{"compound": "6-layer stack of BN in Ab Bc Ca Ab Bc Ca stacking", "system": "atomic planes listed from the bottom, A/B/C for anions and a/b/c for cations", "method": "rev-vdW-DF2 with spin-orbit coupling", "remark": "not checked against measurements", "layer-resolved CBM weight (layer 5, numbered bottom to top) [%]": 39, "layer-resolved CBM weight (layer 6, numbered bottom to top) [%]": 32}
{"compound": "6-layer stack of InSe in AbbA BccB CaaC AbbA BccB CaaC stacking", "system": "atomic planes listed from the bottom, A/B/C for anions and a/b/c for cations", "method": "rev-vdW-DF2 with spin-orbit coupling", "remark": "not checked against measurements", "layer-resolved CBM weight (layer 5, numbered bottom to top) [%]": 18, "layer-resolved CBM weight (layer 6, numbered bottom to top) [%]": 16}